Crystal, Space group, Functional, Volume [A^3/atom]
orthorhombic AuMo4Pd, "Pmma, no. 51", r2SCAN, 15.8
Sr3InN3, P63/m, r²SCANh, 20.3
orthorhombic Mo4Nb2PbS12, "Pnnm, no. 58", r²SCAN+rVV10, 21.2
rhombohedral Co5Ir, "R-3m, no. 166", r2SCAN, 11.7
orthorhombic As2TiW7, "Pmma, no. 51", r2SCAN, 16.1
orthorhombic AlInO3, "Pnma, no. 62", r²SCAN+rVV10, 11.7
monoclinic calcium peroxide, "C2/c, no. 15", HSE06, 12.7
monoclinic Ge5Rh3Tm2, "C2/c, no. 15", r2SCAN, 17.4
Mg11As4Se5, R-3m, r2SCAN, 21.0
orthorhombic GeSeSr3, "Pnma, no. 62", r2SCAN, 35.5
orthorhombic GeHf2ScSi2, "Cmcm, no. 63", r2SCAN, 17.5
Rb2Ca3Si4Te4O24, R-3, r²SCAN+rVV10, 12.4